First-principles data

The band of the Si-O stretch of OH bonded to Si (mixed with the motion of the slab's own bonds; one mode per cell) at the reacting site before the step O-HfBr3* + H2S → O-HfBr2(SH)* + HBr (earlier: HfBr4 binds at O-H and loses Br as HBr) on low-cristobalite SiO2(101) (single-silanol coverage: 4.9 nm⁻²) (1.6 nm² cell) was studied in GGA-PBEsol (remark: such values missed their lab check in r2SCAN+rVV10), where its harmonic vibrational wavenumber ν̃ equals 945 cm^-1.